Simulation summary

Formula & Case & Functional & Remark & Result \\
\hline
a-Si₃N₄ with an areal density of 4.3 per nm² for NH₂ and 4.3 per nm² for NH & reaction [C2H3O2]* + Mo(MeCp)(CO)2(NO) → [C2H3O2]Mo(MeCp)(CO)(NO)* + CO (Mo(MeCp)(CO)2(NO) = dicarbonyl(methylcyclopentadienyl)(nitrosyl)molybdenum) at a full inhibitor layer of acetic acid (bound by AcOH + NH2* → C2H3O2* + NH3; 4.3 per nm²), 1.16 nm² surface unit cell, gas-phase pressure of 10 Pa & transition-state theory on HSE06-D3(BJ)//r2SCAN+rVV10 & not checked against measurements; an unconfirmed saddle; its edge-sharing tetrahedra may be unusually reactive; one patch of a glass that a learned potential made; the slab has a lower form; with estimated vibrations & Arrhenius activation energy of the reaction from the adsorbed state (250 °C) 2.02 eV; log10 of the rate constant of the reaction from the adsorbed state in s⁻¹ (250 °C) -7.1; log10 of the reverse rate constant in s⁻¹ (250 °C) 5.8; log10 of the reaction probability per collision (250 °C) -17.7 \\
methylated a-SiO₂ representing SiOCH, with surface densities of 2.8 nm⁻² for Si-CH₃ and 1.4 nm⁻² for OH & reaction Ru(PhEt)(Et-chd) → Ru(PhEt)* + Et-chd (Ru(PhEt)(Et-chd) = (1-ethyl-1,4-cyclohexadiene)(ethylbenzene)ruthenium), 1.45 nm² surface unit cell, gas-phase pressure of 10 Pa & transition-state theory on HSE06-D3(BJ)//r2SCAN+rVV10 & r2SCAN+rVV10 missed its lab check on sticking probabilities; a lower path may exist; an upper limit; from a constrained structure, not a true saddle; one patch of a glass that a learned potential made; the slab may have a lower form; with estimated vibrations & Arrhenius activation energy of the reaction from the adsorbed state (250 °C) 1.81 eV; log10 of the rate constant of the reaction from the adsorbed state in s⁻¹ (250 °C) -5.4; log10 of the reaction probability per collision (250 °C) -15.3 \\
amorphous Al2O3 with 7.2 OH per nm² & reaction [C5H7O2]* + Mo(PhEt)2 → [C5H7O2]Mo(PhEt)* + PhEt (Mo(PhEt)2 = bis(ethylbenzene)molybdenum) at a full inhibitor layer of acetylacetone (enol) (bound by Hacac + OH* → C5H7O2* + H2O; 3.6 per nm²), 1.11 nm² cell, gas at 10 Pa & transition-state theory on r2SCAN+rVV10 & not checked against measurements; crowded by its periodic images; from a constrained structure, not a true saddle; one patch of a glass that a learned potential made; the slab has a lower form; the top may be a constrained point on the way into the layer; the true top may be higher; with estimated vibrations & Arrhenius activation energy of the reaction from the adsorbed state (250 °C) 2.45 eV; log10 of the prefactor of the reaction from the adsorbed state in s⁻¹ (250 °C) 12.2; log10 of the rate constant of the reaction from the adsorbed state in s⁻¹ (250 °C) -11.4 \\
bare W(110) & reaction HfCl4 → HfCl3* + Cl* at a full inhibitor layer of butylphosphonic acid (bound by BuPO3H2 → PC4H10O3* + ½ H2; 5.4 per nm²), 1.48 nm² cell, gas at 10 Pa & transition-state theory on r2SCAN+rVV10 & not checked against measurements; from a constrained structure, not a true saddle; the inhibitors move aside, over an unknown barrier; the top may be a constrained point on the way into the layer; with estimated vibrations & Arrhenius activation energy of the reaction from the adsorbed state (250 °C) 1.61 eV; log10 of the prefactor of the reaction from the adsorbed state in s⁻¹ (250 °C) 12.1; log10 of the rate constant of the reaction from the adsorbed state in s⁻¹ (250 °C) -3.4; log10 of the forward rate per site in s⁻¹, ignoring the reverse reaction (250 °C) -12.5 \\
amorphous HfO2 with 6.7 OH per nm² & reaction [C3H7O]* + HfCp(NMe2)3 → NMe2* + [C3H7O]Hf(C5H5)(NMe2)2 (HfCp(NMe2)3 = (cyclopentadienyl)tris(dimethylamido)hafnium) at a full inhibitor layer of isopropanol (bound by iPrOH + OH* → C3H7O* + H2O; 5.0 per nm²), 1.19 nm² cell, gas at 10 Pa & transition-state theory on r2SCAN+rVV10 & not checked against measurements; from a constrained structure, not a true saddle; one patch of a glass that a learned potential made; with estimated vibrations & Arrhenius activation energy of the reaction from the adsorbed state (250 °C) 4.89 eV; log10 of the prefactor of the reaction from the adsorbed state in s⁻¹ (250 °C) 8.1; log10 of the rate constant of the reaction from the adsorbed state in s⁻¹ (250 °C) -39.0; log10 of the reaction probability per collision (250 °C) -51.8 \\
clean (0001) surface of ruthenium & reaction [C5H5N]* + Ru(dmbd)(CO)3 → [C5H5N]Ru(dmbd)(CO)2* + CO (Ru(dmbd)(CO)3 = tricarbonyl(2,3-dimethylbutadiene)ruthenium) at a full inhibitor layer of pyridine (bound by pyridine → pyridine*; 2.5 per nm²), 1.57 nm² surface unit cell, gas-phase pressure of 10 Pa & transition-state theory on rev-vdW-DF2//r2SCAN+rVV10 & not checked against measurements; from a constrained structure, not a true saddle; with estimated vibrations & Arrhenius activation energy of the reaction from the adsorbed state (250 °C) 1.64 eV; log10 of the rate constant of the reaction from the adsorbed state in s⁻¹ (250 °C) -4.1; log10 of the reverse rate constant in s⁻¹ (250 °C) 9.8; log10 of the reaction probability per collision (250 °C) -17.7 \\
bare TiN(100) & reaction RuO4 → RuO3* + O* at a full inhibitor layer of HCOOH (bound by HCOOH → CHO2* + ½ H2; 5.6 per nm²), less one molecule per cell,, 1.78 nm² cell, gas at 10 Pa & transition-state theory on r2SCAN+rVV10 & not checked against measurements; with estimated vibrations & Arrhenius activation energy of the reaction from the adsorbed state (250 °C) 0.72 eV; log10 of the prefactor of the reaction from the adsorbed state in s⁻¹ (250 °C) 13.2; log10 of the rate constant of the reaction from the adsorbed state in s⁻¹ (250 °C) 6.2; log10 of the reverse rate constant in s⁻¹ (250 °C) 11.7; log10 of the forward rate per site in s⁻¹, ignoring the reverse reaction (250 °C) 4.2 \\